compound & system & theory & remark & result \\
\hline
amorphous InGaZnO4 (cooled at 270 K/ps) & O atom (bonded to 2 In and 2 Zn; 3.78 Å from the defect) at interstitial H (charge -1; as H on metal; nearest metals In at 1.8 Å, Zn at 2.0 Å, Zn at 2.5 Å, Ga at 3.2 Å and Zn at 3.2 Å) & LAK on r2SCAN geometries & such values missed their lab check; a learned potential made the glass; usually not the lowest form at this charge; includes a lasting rearrangement of the glass & ¹⁷O C_Q 4.16 MHz \\
amorphous Al$_2$O$_3$ surface with OH at an areal density of 7.2 nm⁻² & surface O atom (bonded to 3 Al; 3.8 Å below the adsorbate-free surface's top heavy atom) beside reacted InMe3 (split into C2H6In (on O) and CH3 (on Al)), at a coverage of 0.90/nm² & PBEsol ΔSCF on r2SCAN+rVV10 geometries & its lab check passed, but had no case like this; one small patch, and a learned potential made the glass; the surface is metastable, as it has a lower form; other products may be lower & binding energy E$_b$ of the oxygen 1s level with respect to the vacuum level of the surface without adsorbates (calibrated to one measured line) 535.81 eV; O 1s BE shift from the substrate signal -0.23 eV \\